Calculations on the H-transfer step from adsorbed PH2 to the Cu(111) surface, PH2* → PH* + H* with optB88-vdW//rev-vdW-DF2 (remark: the same calculation in rev-vdW-DF2 missed its lab check) yield an Ea from the adsorbed reactant of 0.62 eV.